Ni6ZnGa8 in R-3 by HSE => theoretical band gap 0.00 eV